Simulation summary

Cs$_{2}$Se$_{5}$ [No. 19] / AMSET (on r²SCAN's bands) / mobility of electrons in the photodiode: 6.2 cm²/(V s) / mobility of holes in the photodiode: 1.5 cm²/(V s)
Sc$_{4}$O$_{4}$SeS$_{2}$ [No. 7] / Boltzmann equation in r²SCAN / share of the lattice thermal conductivity that is tunnelling between modes at 300 K by the Boltzmann equation in r2SCAN: 13.71 % / ratio of the best direction's lattice thermal conductivity to the worst's at 300 K by the Boltzmann equation in r2SCAN: 3.89 / lattice thermal conductivity in its worst direction at 300 K by the Boltzmann equation in r2SCAN: 1.86 W/(m K) / mean width of the phonons, as a share of their frequency, in r2SCAN at 300 K: 1.9 % / mean lattice thermal conductivity in r2SCAN at 300 K: 4.49 W/(m K)
Ga$_{4}$In$_{2}$O$_{9}$ [No. 12] / HSE06 / computed band gap: 3.62 eV
beta-beryllium oxide / r²SCAN / energy of formation: -2.96 eV/atom; vs experiment: BeO (α, P63mc): formation enthalpy -145.4 kcal/mol (298 K)